Simulation summary

We ran GGA-PBEsol on the band of the N-C stretch of CH3 bonded to N (mixed with the C-C stretch of CH3 bonded to C; the lower in wavenumber of 2 such; 3 modes per cell) at the reacting site after the step O-H* + Hf(NEtMe)4 → O-Hf(NEtMe)3* + HNEtMe on Si(100)-(2×1), with one OH and one H on each dimer, and every OH on the same side of the row (1.2 nm² cell) (remark: the product may have lower forms) and found that its mean harmonic wavenumber weighted by IR intensity is 993 cm^-1.
When the band of the symmetric C-H stretch of CH3 bonded to Si (one mode per cell) at the reacting site after the step O-H* + SiMe2(NMe2)2 → O-SiMe(NMe2)2* + CH4 on α-cristobalite SiO2(101) with 4.9 single silanols per nm² (1.6 nm² cell) is calculated with GGA-PBEsol (remark: such values missed their lab check in r2SCAN+rVV10; the product may have lower forms), the vibrational frequency in the harmonic approximation is 2946 cm^-1.